surface obtained by adding 12.6 F atoms per nm² to bare Al(100), recoil ejection of Al from the surface, kick along the outward normal to the Al atom, which has 6 Al-F and 2 Al-Al bonds to the surface and lies 1.16 Å below the highest atom, 1.27 nm² cell at 0 K, one trajectory after a recoil of 13.11 eV by r2SCAN molecular dynamics => sphere-integrated magnetic moment on the Al after 62.16 fs 0.00 μ_B, sphere-integrated magnetic moment on the Al after 73.31 fs 0.00 μ_B, sphere-integrated magnetic moment on the Al after 89.49 fs 0.00 μ_B, sphere-integrated magnetic moment on the Al after 108.47 fs 0.08 μ_B, sphere-integrated magnetic moment on the Al after 131.36 fs 0.08 μ_B